Relaxed structures from a DFT study of Co(acac)3 adsorbed on Si-terminated CoSi2(111) precovered with 2.0 N(CH3)2 per nm²

They can include metastable forms and reference structures, such as a clean host or a free molecule. Learned potentials proposed many of the starting structures, and made any amorphous part.

A slab (C6Co48H18N3Si96), relaxed in rev-vdW-DF2 with the first 72 atoms held:
171
Lattice="13.1029 0 0 -6.5515 11.3475 0 0 0 27.5" pbc="T T F"
Si 4.368 0 6
Si 10.919 0 6
Si 1.092 1.891 6
Si 7.643 1.891 6
Si -2.184 3.783 6
Si 4.368 3.783 6
Si 1.092 5.674 6
Si 7.643 5.674 6
Si -2.184 7.565 6
Si 4.368 7.565 6
Si -5.46 9.456 6
Si 1.092 9.456 6
Co 2.184 0 6.772
Co 8.735 0 6.772
Co -1.092 1.891 6.772
Co 5.46 1.891 6.772
Co 2.184 3.783 6.772
Co 8.735 3.783 6.772
Co -1.092 5.674 6.772
Co 5.459 5.674 6.772
Co -4.368 7.565 6.772
Co 2.184 7.565 6.772
Co -1.092 9.456 6.772
Co 5.459 9.456 6.772
Si 0 0 7.544
Si 6.551 0 7.544
Si 3.276 1.891 7.544
Si 9.827 1.891 7.544
Si 0 3.783 7.544
Si 6.551 3.783 7.544
Si -3.276 5.674 7.544
Si 3.276 5.674 7.544
Si 0 7.565 7.544
Si 6.551 7.565 7.544
Si -3.276 9.456 7.544
Si 3.276 9.456 7.544
Si 2.184 0 9.088
Si 8.735 0 9.088
Si -1.092 1.891 9.088
Si 5.46 1.891 9.088
Si 2.184 3.783 9.088
Si 8.735 3.783 9.088
Si -1.092 5.674 9.088
Si 5.459 5.674 9.088
Si -4.368 7.565 9.088
Si 2.184 7.565 9.088
Si -1.092 9.456 9.088
Si 5.459 9.456 9.088
Co 0 0 9.861
Co 6.551 0 9.861
Co 3.276 1.891 9.861
Co 9.827 1.891 9.861
Co 0 3.783 9.861
Co 6.551 3.783 9.861
Co -3.276 5.674 9.861
Co 3.276 5.674 9.861
Co 0 7.565 9.861
Co 6.551 7.565 9.861
Co -3.276 9.456 9.861
Co 3.276 9.456 9.861
Si 4.368 0 10.633
Si 10.919 0 10.633
Si 1.092 1.891 10.633
Si 7.643 1.891 10.633
Si -2.184 3.783 10.633
Si 4.368 3.783 10.633
Si 1.092 5.674 10.633
Si 7.643 5.674 10.633
Si -2.184 7.565 10.633
Si 4.368 7.565 10.633
Si -5.46 9.456 10.633
Si 1.092 9.456 10.633
Si 0.005 0.017 12.186
Si 3.285 1.879 12.184
Si 9.83 1.875 12.183
Si 0.005 3.785 12.177
Si 6.53 3.787 12.181
Si -3.258 5.693 12.18
Si 3.289 5.693 12.179
Si 0.008 7.547 12.18
Si 6.555 7.57 12.172
Si -3.29 9.452 12.186
Si 3.254 9.46 12.183
Si -0.009 11.343 12.178
Co 7.633 1.891 12.918
Co -2.184 3.782 12.912
Co 7.652 5.68 12.907
Co 1.107 1.917 12.952
Co 4.339 3.787 12.956
Co 1.114 5.65 12.958
Co -2.166 7.585 12.961
Co 4.386 7.597 12.951
Co 1.059 9.454 12.951
Co 7.617 9.46 12.957
Co -2.177 11.324 12.954
Co 4.375 11.326 12.956
Si 2.18 0.001 13.692
Si -1.091 1.893 13.693
Si 5.451 1.894 13.701
Si 8.736 3.78 13.676
Si -1.085 5.672 13.693
Si 5.465 5.681 13.682
Si -4.365 7.568 13.7
Si 2.187 7.567 13.676
Si 2.173 11.346 13.695
Si 2.194 3.776 13.805
Si -1.098 9.453 13.8
Si 5.46 9.47 13.8
Si 7.623 1.907 15.216
Si 10.913 3.783 15.209
Si 7.669 5.645 15.194
Si 1.099 1.939 15.263
Si 4.345 3.815 15.269
Si 1.144 5.624 15.259
Si -2.155 7.563 15.274
Si 4.426 7.608 15.253
Si 7.603 9.423 15.265
Si 1.055 9.452 15.255
Si -2.17 11.315 15.261
Si 4.368 11.319 15.27
Co 2.204 7.563 15.949
Co 8.708 0.011 15.991
Co 5.422 1.916 15.996
Co 11.98 1.885 15.987
Co 8.743 3.766 15.979
Co -1.059 5.669 15.983
Co 5.478 5.692 15.969
Co 8.742 7.549 15.996
Co -4.398 11.336 15.971
Co 2.181 3.769 16.263
Co -1.089 9.466 16.252
Co 5.465 9.458 16.262
Si 6.574 3.795 16.635
Si 9.833 5.64 16.638
Si -3.34 9.476 16.62
Si 3.208 9.479 16.612
Si 0.006 0.086 16.654
Si 6.55 0.108 16.679
Si 3.268 1.793 16.672
Si 9.809 1.894 16.684
Si -0.095 3.745 16.682
Si 3.338 5.761 16.701
Si 0.071 7.485 16.692
Si 6.628 7.44 16.78
N 2.752 4.754 18.101
N -0.519 8.481 18.094
N 6.005 8.519 18.115
H 4.591 3.718 18.374
H 0.913 5.788 18.377
H -2.343 7.412 18.355
H 4.168 7.482 18.385
H 1.307 9.535 18.387
H -5.26 9.554 18.399
C -1.601 7.961 18.945
C 3.74 4.082 18.96
C 1.679 5.268 18.965
C 4.916 8.027 18.973
C 0.451 9.163 18.962
C 6.981 9.205 18.978
H 3.265 3.224 19.466
H 1.197 4.43 19.495
H -2.103 8.802 19.455
H 4.419 8.88 19.464
H -0.035 10.017 19.461
H 6.502 10.075 19.458
H 4.114 4.785 19.726
H 2.097 5.969 19.711
H -1.185 7.279 19.709
H 5.322 7.352 19.749
H 0.821 8.463 19.735
H 7.34 8.515 19.763

A slab (C6Co48H18N3Si96), relaxed in rev-vdW-DF2 with the first 72 atoms held:
171
Lattice="13.1029 0 0 -6.5515 11.3475 0 0 0 27.5" pbc="T T F"
Si 4.368 0 6
Si 10.919 0 6
Si 1.092 1.891 6
Si 7.643 1.891 6
Si -2.184 3.783 6
Si 4.368 3.783 6
Si 1.092 5.674 6
Si 7.643 5.674 6
Si -2.184 7.565 6
Si 4.368 7.565 6
Si -5.46 9.456 6
Si 1.092 9.456 6
Co 2.184 0 6.772
Co 8.735 0 6.772
Co -1.092 1.891 6.772
Co 5.46 1.891 6.772
Co 2.184 3.783 6.772
Co 8.735 3.783 6.772
Co -1.092 5.674 6.772
Co 5.459 5.674 6.772
Co -4.368 7.565 6.772
Co 2.184 7.565 6.772
Co -1.092 9.456 6.772
Co 5.459 9.456 6.772
Si 0 0 7.544
Si 6.551 0 7.544
Si 3.276 1.891 7.544
Si 9.827 1.891 7.544
Si 0 3.783 7.544
Si 6.551 3.783 7.544
Si -3.276 5.674 7.544
Si 3.276 5.674 7.544
Si 0 7.565 7.544
Si 6.551 7.565 7.544
Si -3.276 9.456 7.544
Si 3.276 9.456 7.544
Si 2.184 0 9.088
Si 8.735 0 9.088
Si -1.092 1.891 9.088
Si 5.46 1.891 9.088
Si 2.184 3.783 9.088
Si 8.735 3.783 9.088
Si -1.092 5.674 9.088
Si 5.459 5.674 9.088
Si -4.368 7.565 9.088
Si 2.184 7.565 9.088
Si -1.092 9.456 9.088
Si 5.459 9.456 9.088
Co 0 0 9.861
Co 6.551 0 9.861
Co 3.276 1.891 9.861
Co 9.827 1.891 9.861
Co 0 3.783 9.861
Co 6.551 3.783 9.861
Co -3.276 5.674 9.861
Co 3.276 5.674 9.861
Co 0 7.565 9.861
Co 6.551 7.565 9.861
Co -3.276 9.456 9.861
Co 3.276 9.456 9.861
Si 4.368 0 10.633
Si 10.919 0 10.633
Si 1.092 1.891 10.633
Si 7.643 1.891 10.633
Si -2.184 3.783 10.633
Si 4.368 3.783 10.633
Si 1.092 5.674 10.633
Si 7.643 5.674 10.633
Si -2.184 7.565 10.633
Si 4.368 7.565 10.633
Si -5.46 9.456 10.633
Si 1.092 9.456 10.633
Si 0.008 0.002 12.176
Si 6.552 0.002 12.196
Si 3.273 1.885 12.177
Si 9.824 1.899 12.176
Si 0.001 3.785 12.196
Si 6.559 3.784 12.176
Si 3.273 5.682 12.176
Si 9.825 5.667 12.177
Si 0.008 7.567 12.176
Si 6.552 7.567 12.196
Si 3.273 9.45 12.177
Si -3.279 9.464 12.176
Co 10.92 -0.001 12.903
Co 1.105 1.872 12.949
Co 4.369 3.782 12.903
Co 7.656 5.655 12.949
Co -2.183 7.564 12.903
Co 1.105 9.437 12.949
Co 4.347 0.004 12.966
Co 7.653 1.915 12.965
Co 10.898 3.787 12.966
Co 1.101 5.697 12.965
Co 4.347 7.569 12.966
Co -5.45 9.48 12.965
Si 8.736 0.002 13.681
Si -1.092 1.892 13.68
Si 5.462 1.89 13.694
Si 2.185 3.785 13.681
Si -1.089 5.672 13.694
Si 5.46 5.674 13.68
Si -4.367 7.567 13.681
Si -1.092 9.457 13.68
Si 5.462 9.455 13.694
Si 2.182 0.005 13.806
Si 8.734 3.787 13.806
Si 2.182 7.57 13.806
Si 4.378 3.764 15.175
Si -2.173 7.546 15.175
Si 4.378 11.328 15.175
Si 1.112 1.857 15.266
Si 7.664 1.923 15.277
Si 10.881 3.779 15.279
Si 7.663 5.639 15.266
Si 1.113 5.705 15.277
Si 4.33 7.561 15.279
Si 1.112 9.422 15.266
Si -5.439 9.488 15.277
Si -2.222 11.344 15.279
Co 8.741 0.015 15.97
Co 5.461 1.886 15.988
Co 11.994 1.891 15.969
Co 2.19 3.797 15.97
Co -1.091 5.668 15.988
Co 5.443 5.673 15.969
Co -4.361 7.579 15.97
Co -1.109 9.456 15.969
Co 5.461 9.451 15.988
Co 2.176 0.012 16.272
Co 8.727 3.795 16.272
Co 2.176 7.577 16.272
Si 0.009 3.765 16.589
Si 6.561 7.548 16.589
Si 0.009 11.33 16.589
Si 13.003 0.032 16.672
Si 9.888 1.785 16.738
Si 3.298 1.995 16.674
Si 6.451 3.815 16.672
Si 3.337 5.568 16.738
Si -3.254 5.778 16.674
Si -0.101 7.597 16.672
Si -3.215 9.35 16.738
Si 3.298 9.56 16.674
N 9.287 2.823 18.105
N 2.736 6.606 18.105
N -3.815 10.389 18.105
H 4.575 0.078 18.379
H 7.468 1.753 18.377
H -1.977 3.86 18.379
H 0.916 5.536 18.377
H 4.573 7.645 18.378
H 7.471 9.316 18.378
C 8.208 2.309 18.964
C 10.272 3.5 18.964
C 1.657 6.092 18.963
C 3.721 7.283 18.964
C -4.894 9.875 18.964
C -2.83 11.066 18.965
H 3.244 0.579 19.462
H 7.704 3.153 19.464
H 9.796 4.361 19.463
H 1.153 6.936 19.464
H 3.243 8.142 19.464
H -5.4 10.718 19.462
H 8.627 1.634 19.732
H 10.644 2.8 19.734
H 2.075 5.417 19.731
H 4.095 6.583 19.733
H -4.475 9.202 19.734
H -2.458 10.366 19.735

A slab (C6Co48H18N3Si96), relaxed in rev-vdW-DF2 with the first 72 atoms held:
171
Lattice="13.1029 0 0 -6.5515 11.3475 0 0 0 27.5" pbc="T T F"
Si 4.368 0 6
Si 10.919 0 6
Si 1.092 1.891 6
Si 7.643 1.891 6
Si -2.184 3.783 6
Si 4.368 3.783 6
Si 1.092 5.674 6
Si 7.643 5.674 6
Si -2.184 7.565 6
Si 4.368 7.565 6
Si -5.46 9.456 6
Si 1.092 9.456 6
Co 2.184 0 6.772
Co 8.735 0 6.772
Co -1.092 1.891 6.772
Co 5.46 1.891 6.772
Co 2.184 3.783 6.772
Co 8.735 3.783 6.772
Co -1.092 5.674 6.772
Co 5.459 5.674 6.772
Co -4.368 7.565 6.772
Co 2.184 7.565 6.772
Co -1.092 9.456 6.772
Co 5.459 9.456 6.772
Si 0 0 7.544
Si 6.551 0 7.544
Si 3.276 1.891 7.544
Si 9.827 1.891 7.544
Si 0 3.783 7.544
Si 6.551 3.783 7.544
Si -3.276 5.674 7.544
Si 3.276 5.674 7.544
Si 0 7.565 7.544
Si 6.551 7.565 7.544
Si -3.276 9.456 7.544
Si 3.276 9.456 7.544
Si 2.184 0 9.088
Si 8.735 0 9.088
Si -1.092 1.891 9.088
Si 5.46 1.891 9.088
Si 2.184 3.783 9.088
Si 8.735 3.783 9.088
Si -1.092 5.674 9.088
Si 5.459 5.674 9.088
Si -4.368 7.565 9.088
Si 2.184 7.565 9.088
Si -1.092 9.456 9.088
Si 5.459 9.456 9.088
Co 0 0 9.861
Co 6.551 0 9.861
Co 3.276 1.891 9.861
Co 9.827 1.891 9.861
Co 0 3.783 9.861
Co 6.551 3.783 9.861
Co -3.276 5.674 9.861
Co 3.276 5.674 9.861
Co 0 7.565 9.861
Co 6.551 7.565 9.861
Co -3.276 9.456 9.861
Co 3.276 9.456 9.861
Si 4.368 0 10.633
Si 10.919 0 10.633
Si 1.092 1.891 10.633
Si 7.643 1.891 10.633
Si -2.184 3.783 10.633
Si 4.368 3.783 10.633
Si 1.092 5.674 10.633
Si 7.643 5.674 10.633
Si -2.184 7.565 10.633
Si 4.368 7.565 10.633
Si -5.46 9.456 10.633
Si 1.092 9.456 10.633
Si 6.558 0.017 12.181
Si 3.286 1.869 12.18
Si 9.841 1.877 12.184
Si -0.014 3.785 12.184
Si 6.555 3.782 12.172
Si -3.263 5.691 12.183
Si 3.286 5.698 12.18
Si 6.557 7.549 12.182
Si 0.002 7.575 12.178
Si -3.292 9.457 12.183
Si 3.258 9.456 12.184
Si 6.553 11.338 12.179
Co 1.095 1.885 12.917
Co 4.366 3.783 12.897
Co 1.096 5.682 12.918
Co -2.169 7.593 12.949
Co 4.382 11.321 12.947
Co 7.663 1.917 12.957
Co 10.895 3.785 12.954
Co 7.663 5.649 12.957
Co 4.378 7.592 12.959
Co 1.065 9.464 12.959
Co 7.619 9.45 12.958
Co -2.172 11.322 12.96
Si 8.736 0.003 13.688
Si -1.089 1.887 13.69
Si 5.461 1.896 13.682
Si 2.184 3.783 13.675
Si -1.089 5.679 13.693
Si 5.46 5.671 13.682
Si -4.367 7.564 13.69
Si 2.183 7.574 13.706
Si -4.367 11.34 13.705
Si 8.749 3.783 13.8
Si -1.094 9.462 13.804
Si 5.458 9.452 13.799
Si 1.105 1.89 15.215
Si 4.331 3.783 15.184
Si 1.105 5.673 15.216
Si 7.646 1.973 15.259
Si 10.879 3.782 15.271
Si 7.646 5.59 15.26
Si -2.151 7.583 15.255
Si 4.385 7.571 15.271
Si 7.611 9.43 15.262
Si 1.058 9.481 15.263
Si -2.165 11.339 15.271
Si 4.401 11.327 15.253
Co 8.72 0.041 15.969
Co -1.078 1.907 15.984
Co 5.452 1.906 15.968
Co 2.172 3.781 15.979
Co -1.078 5.654 15.987
Co 5.451 5.657 15.969
Co 8.72 7.521 15.97
Co 2.187 7.588 16.003
Co -4.363 11.323 16.001
Co 8.737 3.78 16.271
Co -1.089 9.439 16.256
Co 5.462 9.469 16.25
Si 3.262 1.91 16.639
Si 3.261 5.654 16.638
Si -3.339 9.398 16.62
Si 3.214 9.513 16.614
Si 0.025 0.095 16.675
Si 6.584 0.1 16.697
Si 9.901 1.837 16.663
Si 0.017 3.781 16.68
Si -3.202 5.726 16.666
Si 0.023 7.466 16.68
Si 6.584 7.463 16.697
Si 6.402 3.783 16.777
N 7.644 3.78 18.119
N 6.016 8.483 18.091
N -0.535 10.425 18.091
H 4.178 0.118 18.357
H 7.652 1.671 18.391
H 7.653 5.889 18.395
H 4.176 7.444 18.356
H 1.304 9.393 18.382
H -5.249 9.517 18.382
C 4.922 7.99 18.943
C -1.626 10.922 18.945
C 7.745 2.592 18.981
C 7.746 4.968 18.983
C 6.999 9.149 18.96
C 0.451 9.764 18.96
H 4.431 8.844 19.44
H -2.116 10.07 19.445
H 8.726 2.582 19.485
H 8.727 4.976 19.486
H -0.024 8.912 19.474
H 6.522 10.003 19.468
H 5.33 0.256 19.716
H 6.948 2.608 19.746
H 6.949 4.95 19.748
H 5.324 7.311 19.718
H 7.367 8.44 19.724
H 0.821 10.477 19.72

A slab (C6Co48H18N3Si96), relaxed in rev-vdW-DF2 with the first 72 atoms held:
171
Lattice="13.1029 0 0 -6.5515 11.3475 0 0 0 27.5" pbc="T T F"
Si 4.368 0 6
Si 10.919 0 6
Si 1.092 1.891 6
Si 7.643 1.891 6
Si -2.184 3.783 6
Si 4.368 3.783 6
Si 1.092 5.674 6
Si 7.643 5.674 6
Si -2.184 7.565 6
Si 4.368 7.565 6
Si -5.46 9.456 6
Si 1.092 9.456 6
Co 2.184 0 6.772
Co 8.735 0 6.772
Co -1.092 1.891 6.772
Co 5.46 1.891 6.772
Co 2.184 3.783 6.772
Co 8.735 3.783 6.772
Co -1.092 5.674 6.772
Co 5.459 5.674 6.772
Co -4.368 7.565 6.772
Co 2.184 7.565 6.772
Co -1.092 9.456 6.772
Co 5.459 9.456 6.772
Si 0 0 7.544
Si 6.551 0 7.544
Si 3.276 1.891 7.544
Si 9.827 1.891 7.544
Si 0 3.783 7.544
Si 6.551 3.783 7.544
Si -3.276 5.674 7.544
Si 3.276 5.674 7.544
Si 0 7.565 7.544
Si 6.551 7.565 7.544
Si -3.276 9.456 7.544
Si 3.276 9.456 7.544
Si 2.184 0 9.088
Si 8.735 0 9.088
Si -1.092 1.891 9.088
Si 5.46 1.891 9.088
Si 2.184 3.783 9.088
Si 8.735 3.783 9.088
Si -1.092 5.674 9.088
Si 5.459 5.674 9.088
Si -4.368 7.565 9.088
Si 2.184 7.565 9.088
Si -1.092 9.456 9.088
Si 5.459 9.456 9.088
Co 0 0 9.861
Co 6.551 0 9.861
Co 3.276 1.891 9.861
Co 9.827 1.891 9.861
Co 0 3.783 9.861
Co 6.551 3.783 9.861
Co -3.276 5.674 9.861
Co 3.276 5.674 9.861
Co 0 7.565 9.861
Co 6.551 7.565 9.861
Co -3.276 9.456 9.861
Co 3.276 9.456 9.861
Si 4.368 0 10.633
Si 10.919 0 10.633
Si 1.092 1.891 10.633
Si 7.643 1.891 10.633
Si -2.184 3.783 10.633
Si 4.368 3.783 10.633
Si 1.092 5.674 10.633
Si 7.643 5.674 10.633
Si -2.184 7.565 10.633
Si 4.368 7.565 10.633
Si -5.46 9.456 10.633
Si 1.092 9.456 10.633
Si 0 0.002 12.195
Si 6.554 0.002 12.177
Si 3.272 1.901 12.18
Si 9.82 1.885 12.178
Si 0.007 3.785 12.176
Si 6.551 3.785 12.195
Si -3.274 5.68 12.175
Si 3.275 5.669 12.174
Si 0.002 7.566 12.195
Si 6.564 7.566 12.174
Si -3.274 9.449 12.18
Si 3.271 9.464 12.174
Co 4.367 0.002 12.909
Co -2.182 3.78 12.903
Co 4.373 7.568 12.894
Co 10.894 0.003 12.964
Co 1.1 1.915 12.96
Co 7.65 1.872 12.956
Co 4.345 3.788 12.966
Co 1.108 5.654 12.953
Co 7.659 5.697 12.958
Co -2.202 7.565 12.969
Co -5.446 9.438 12.953
Co 1.101 9.48 12.958
Si 2.182 0.001 13.686
Si 5.457 1.895 13.692
Si 12.011 1.888 13.692
Si 8.737 3.786 13.68
Si -1.087 5.671 13.686
Si 5.464 5.675 13.686
Si 2.188 7.567 13.676
Si -1.089 9.458 13.694
Si 5.461 9.461 13.682
Si 8.729 0.003 13.807
Si 2.183 3.784 13.81
Si -4.365 7.568 13.807
Si 4.357 0.007 15.191
Si 10.932 3.75 15.177
Si 4.399 7.57 15.156
Si 1.099 1.929 15.275
Si 7.655 1.861 15.272
Si 4.326 3.815 15.28
Si 1.128 5.647 15.269
Si 7.667 5.708 15.273
Si -2.213 7.546 15.282
Si 7.656 9.412 15.271
Si 1.124 9.477 15.271
Si 4.317 11.326 15.277
Co 5.437 1.909 15.983
Co 11.993 1.859 15.987
Co 8.742 3.8 15.969
Co -1.088 5.65 15.973
Co 5.461 5.685 15.979
Co 2.214 7.562 15.963
Co -1.091 9.461 15.984
Co 5.445 9.464 15.976
Co -4.386 11.343 15.976
Co 8.713 0.002 16.273
Co 2.174 3.783 16.278
Co -4.364 7.57 16.271
Si 0.016 7.556 16.542
Si 6.56 3.782 16.587
Si -6.545 11.336 16.635
Si 6.44 0.037 16.674
Si 3.285 1.799 16.664
Si 9.835 1.987 16.666
Si -0.103 3.743 16.677
Si -3.201 5.559 16.742
Si 6.457 7.598 16.676
Si -3.25 9.552 16.667
Si 3.351 5.801 16.763
Si 3.34 9.337 16.754
N 2.734 4.746 18.113
N -3.799 6.603 18.107
N 2.719 10.383 18.108
H 11.097 0.092 18.389
H 4.568 3.699 18.384
H 7.483 5.538 18.386
H 0.923 5.828 18.387
H -1.956 7.632 18.37
H 0.911 9.293 18.375
C 3.714 4.058 18.97
C 1.656 5.26 18.972
C 8.224 6.096 18.969
C -2.809 7.279 18.96
C 1.641 9.861 18.963
C 3.692 11.074 18.971
H 9.754 0.585 19.461
H 3.233 3.195 19.461
H 1.143 4.417 19.464
H 7.722 6.944 19.465
H -3.28 8.145 19.456
H 1.123 10.7 19.457
H 4.086 4.751 19.747
H 8.642 5.426 19.742
H 2.079 5.923 19.749
H -2.44 6.581 19.733
H 2.064 9.195 19.738
H 4.066 10.383 19.747

A slab (C21Co49H39N3O6Si96), relaxed in rev-vdW-DF2 with the first 72 atoms held:
214
Lattice="13.1029 0 0 -6.5515 11.3475 0 0 0 32.5" pbc="T T F"
Si 4.368 0 6
Si 10.919 0 6
Si 1.092 1.891 6
Si 7.643 1.891 6
Si -2.184 3.783 6
Si 4.368 3.783 6
Si 1.092 5.674 6
Si 7.643 5.674 6
Si -2.184 7.565 6
Si 4.368 7.565 6
Si -5.46 9.456 6
Si 1.092 9.456 6
Co 2.184 0 6.772
Co 8.735 0 6.772
Co -1.092 1.891 6.772
Co 5.46 1.891 6.772
Co 2.184 3.783 6.772
Co 8.735 3.783 6.772
Co -1.092 5.674 6.772
Co 5.459 5.674 6.772
Co -4.368 7.565 6.772
Co 2.184 7.565 6.772
Co -1.092 9.456 6.772
Co 5.459 9.456 6.772
Si 0 0 7.544
Si 6.551 0 7.544
Si 3.276 1.891 7.544
Si 9.827 1.891 7.544
Si 0 3.783 7.544
Si 6.551 3.783 7.544
Si -3.276 5.674 7.544
Si 3.276 5.674 7.544
Si 0 7.565 7.544
Si 6.551 7.565 7.544
Si -3.276 9.456 7.544
Si 3.276 9.456 7.544
Si 2.184 0 9.088
Si 8.735 0 9.088
Si -1.092 1.891 9.088
Si 5.46 1.891 9.088
Si 2.184 3.783 9.088
Si 8.735 3.783 9.088
Si -1.092 5.674 9.088
Si 5.459 5.674 9.088
Si -4.368 7.565 9.088
Si 2.184 7.565 9.088
Si -1.092 9.456 9.088
Si 5.459 9.456 9.088
Co 0 0 9.861
Co 6.551 0 9.861
Co 3.276 1.891 9.861
Co 9.827 1.891 9.861
Co 0 3.783 9.861
Co 6.551 3.783 9.861
Co -3.276 5.674 9.861
Co 3.276 5.674 9.861
Co 0 7.565 9.861
Co 6.551 7.565 9.861
Co -3.276 9.456 9.861
Co 3.276 9.456 9.861
Si 4.368 0 10.633
Si 10.919 0 10.633
Si 1.092 1.891 10.633
Si 7.643 1.891 10.633
Si -2.184 3.783 10.633
Si 4.368 3.783 10.633
Si 1.092 5.674 10.633
Si 7.643 5.674 10.633
Si -2.184 7.565 10.633
Si 4.368 7.565 10.633
Si -5.46 9.456 10.633
Si 1.092 9.456 10.633
Si 13.076 0.007 12.183
Si 3.288 1.867 12.183
Si 9.829 1.894 12.175
Si 0.014 3.806 12.181
Si 6.571 3.757 12.183
Si -3.267 5.698 12.18
Si 3.28 5.666 12.18
Si 0.013 7.59 12.186
Si 6.529 7.559 12.181
Si -3.281 9.457 12.175
Si 3.246 9.453 12.192
Si 0.014 11.32 12.192
Co 1.093 1.898 12.911
Co -2.179 3.797 12.911
Co 4.379 3.765 12.915
Co 7.646 5.67 12.911
Co 4.339 7.56 12.947
Co 7.628 9.458 12.908
Co 10.881 0.001 12.956
Co 7.666 1.857 12.963
Co 1.109 5.703 12.955
Co -2.168 7.596 12.956
Co 1.091 9.454 13.048
Co -2.167 11.315 12.957
Si -1.096 1.901 13.677
Si 5.471 1.873 13.688
Si 2.192 3.781 13.688
Si 8.744 3.783 13.688
Si -1.081 5.695 13.685
Si 5.466 5.661 13.685
Si 8.727 7.571 13.681
Si 5.439 9.458 13.68
Si -4.375 11.346 13.675
Si 2.189 7.562 13.813
Si -1.089 9.452 13.825
Si 2.18 11.337 13.831
Si 1.079 1.903 15.214
Si -2.166 3.829 15.2
Si 4.383 3.765 15.21
Si 7.66 5.673 15.213
Si 7.604 9.459 15.193
Si 10.905 0.025 15.262
Si 7.686 1.882 15.271
Si 1.096 5.678 15.261
Si 4.362 7.534 15.251
Si -2.232 7.585 15.256
Si -2.212 11.309 15.266
Si 1.076 9.418 15.367
Co 2.167 0.003 15.968
Co 5.459 1.877 15.976
Co 11.987 1.907 15.972
Co 2.187 3.784 15.986
Co 8.749 3.772 15.988
Co -1.091 5.699 15.974
Co 5.49 5.662 15.987
Co 8.709 7.583 15.978
Co 5.458 9.457 15.969
Co 2.215 7.521 16.236
Co -1.106 9.427 16.251
Co 2.19 11.314 16.275
Si 0.011 0.019 16.619
Si 6.513 0.041 16.605
Si 3.26 1.897 16.634
Si -0.01 3.765 16.641
Si 6.555 3.783 16.637
Si 9.808 5.665 16.632
Si 3.37 9.411 16.636
Si 3.369 5.593 16.652
Si 6.553 7.564 16.674
Si -3.419 9.471 16.731
Si 9.889 2.005 16.762
Si -0.035 7.503 16.757
N 9.314 0.948 18.13
N 1.15 7.485 18.137
N -2.259 9.435 18.129
H 4.33 0.2 18.414
H 7.477 1.986 18.414
H 1.113 5.369 18.417
H -2.311 7.32 18.383
H 1.15 9.592 18.42
H 4.618 11.28 18.396
H 3.878 3.655 18.924
C 10.335 0.322 18.992
C 8.223 1.429 18.992
H -1.546 4.706 19.014
C 1.269 6.291 18.99
C -2.248 8.236 18.983
C 1.342 8.67 18.985
H -5.39 9.929 18.962
C -2.164 10.621 18.999
H 2.276 6.253 19.441
H 2.379 8.686 19.364
H 7.728 0.569 19.479
H 6.218 9.094 19.478
H -1.204 10.606 19.544
H 10.456 3.482 19.646
H -1.324 8.213 19.583
H 3.331 10.837 19.557
H 10.742 1.058 19.708
H -3.109 8.256 19.676
H -2.988 10.629 19.734
H 8.625 2.09 19.782
H 5.348 3.142 19.82
H 0.525 6.33 19.806
C 7.133 9.591 19.831
C 4.325 3.528 19.921
C -2.013 4.329 19.943
H 0.662 8.632 19.856
H 4.377 4.527 20.388
H -2.636 5.126 20.368
H 7.721 8.843 20.389
O 0.945 0.469 20.524
O -0.416 2.742 20.627
O 2.203 2.793 20.614
C 6.819 10.754 20.737
C 3.462 2.635 20.771
C -0.941 3.877 20.897
C 4.068 1.741 21.671
H 5.155 1.679 21.661
Co 0.917 1.945 21.708
C 5.847 10.585 21.738
H 5.321 9.631 21.768
C -0.573 4.717 21.962
H -1.112 5.658 22.07
C 3.376 0.955 22.6
C 12.071 0.199 22.7
O 2.109 0.949 22.78
O -0.472 1.341 22.833
O 1.143 3.37 22.924
C 0.439 4.435 22.889
H -2.705 10.32 23.253
H 5.218 0.115 23.385
C 4.133 0.007 23.497
H 10.176 0.673 23.574
H 3.998 10.269 23.578
C 4.422 11.273 23.698
H 1.836 5.711 23.892
H 0.157 6.339 23.896
C 0.774 5.436 23.967
H 3.85 0.184 24.544
H 11.368 0.038 24.718
H 0.628 4.971 24.953
